DFT results

wurtzite AlN in P6_3mc, no. 186, aluminum-site gallium paired with nitrogen-site carbon, charge +1, spin 1, about C1 symmetry, nucleus: N with 3 Al at 1.89 to 1.90 Å and 1 Ga at 1.94 Å, 3.11 Å from the atom with the most spin by PBEsol on HSE06 geometries => a_iso(¹⁴N) 1.39 MHz, nitrogen-14 anisotropic hyperfine parameter (A∥ − a)/2 2.24 MHz, CQ(¹⁴N) 1.44 MHz, Voronoi spin population of the atom 0.085 electrons
cubic BN, nitrogen-site carbon paired with boron-site carbon, charge +1, spin 1/2, about Cs symmetry, nucleus: N with 4 B at 1.54 to 1.59 Å, 2.59 Å from the atom with the most spin, mean of 2 alike by DD-PBE0 on HSE06 geometries => a_iso(¹⁴N) 3.74 MHz, nitrogen-14 anisotropic hyperfine parameter (A∥ − a)/2 3.35 MHz, CQ(¹⁴N) 0.48 MHz, Voronoi spin population of the atom 0.050 electrons